Formula	Case	Functional	Remark	r(Al-F) [Å]	Al-O bond length (min) [Å]	Maximum Al–O bond length [Å]
Al2O3 (amorphous, 7.2 surface F per nm²)	surface Al atom (bonded to F and 3 O; 1.6 Å below the adsorbate-free surface's top heavy atom) beside intact adsorbed AlMe3, areal coverage of 0.90 per square nanometer	r²SCAN+rVV10	one small patch, and a learned potential made the glass; the surface is metastable, as it has a lower form; partly dissociated, with a bond stretched by over 18%; at best metastable, as a reacted form is lower; a bond of the surface opens	1.65	1.76	1.85